crystal	symmetry	system	method	remark	result
baddeleyite (ZrO2)	-	substitutional osmium impurity at the zirconium site (Os_Zr), charge -1, spin 1/2, about C1 symmetry, nucleus: Zr with 7 O at 2.04 to 2.29 Å, 3.34 Å from the atom with the most spin	r²SCAN on HSE06 geometries	-	∫(ρ↑ − ρ↓) dV over the atom's Voronoi cell 0.001 electrons
zinc-blende GaP	F-43m	Zn on Ga's site next to interstitial H, charge -1, spin 1/2, about Cs symmetry, nucleus: Ga with 4 P at 2.34 to 2.37 Å and 1 H at 2.54 Å, 3.85 Å from the atom with the most spin, mean of 2 alike	HSE06	this charge is never the stable one	∫(ρ↑ − ρ↓) dV over the atom's Voronoi cell 0.020 electrons; s-projected spin magnetization within the atom's PAW sphere 0.012 electrons; net p-electron spin within the atom's projector augmented-wave sphere 0.008 electrons; atomic d spin population ρd (PAW sphere) 0.002 electrons